Calculations on AuAsO$_{4}$ (#82) with DFT (PBEsol) yield a volume of 13.6 Å³ per atom. With DFT-LDA, we obtain for TaRuSb (F-43m) a volume of 18.7 Å³ per atom. With PET-MAD-S 1.6 (machine-learned potential), we obtain for Y$_{2}$Ag$_{3}$Pt$_{3}$P$_{2}$ (#42) a shear modulus (Hill average) of 48.11 GPa, a Young's modulus (Hill average) of 125.5 GPa, a highest zone-centre vibration of the computed cell of 334.9 cm⁻¹, an energy of mixing from YPt3P and YAg3P in the P4mm structure of 109.0 meV/atom, a Poisson's ratio (Hill average) of 0.304 and a longitudinal speed of sound in a polycrystal of 4.072 km/s. Calculations on NbIr (#65) with optB86b-vdW (remark: doubtful: it includes the strain energy of another functional's geometry) yield a formation energy of -0.52 eV per atom. With HSE06 hybrid DFT, we obtain for NaZr$_{2}$PTe$_{2}$ (#166) (remark: without LO-TO splitting) a highest zone-center phonon of 358 cm⁻¹. With r2SCAN meta-GGA, we obtain for SrNiTeO$_{6}$ (#149) (remark: without LO-TO splitting) a highest zone-center phonon of 703 cm⁻¹. With DFT-LDA, we obtain for Y$_{3}$AgZn$_{2}$ (#164) a formation energy of -0.36 eV per atom. With DFT-LDA, we obtain for RbCoF6 (R-3m) a density of states within about 0.2 eV of the Fermi level of 0.759 states/eV per atom, a spin polarisation near the Fermi level of -100 % and a largest spin moment on one atom of 1.282 μB.